{"formula": "(10-10) AuPd2RhSc4 surface", "sg": "R-3m", "case": "t_film = 6.7 Å", "xc": "r²SCAN", "vacuum work function [eV]": 3.38}
{"formula": "TiV2Cr", "sg": "P4/mmm", "xc": "r²SCAN", "near-Fermi-level density of states (DOS, window half-width ≈ 0.2 eV) [states/eV per atom]": 1.490, "average Fermi velocity [10⁵ m/s]": 2.931}